Simulation summary

PBEsol run on orthorhombic AuCu2Al(110) slab (#47), 8.8 Å thick layer finished: density of states within about 0.2 eV of the Fermi level = 0.346 states/eV per atom
PBEsol run on trigonal NiTeSe(11-20) slab (#156), 7.4 Å thick layer finished: density of states within about 0.2 eV of the Fermi level = 0.638 states/eV per atom
PBE run on tetragonal Ni2TlSe2(100) slab (#139), 7.6 Å thick layer finished: density of states within about 0.2 eV of the Fermi level = 1.243 states/eV per atom
PBE run on monoclinic PtPdGeSi (#11) finished: density of states within about 0.2 eV of the Fermi level = 0.263 states/eV per atom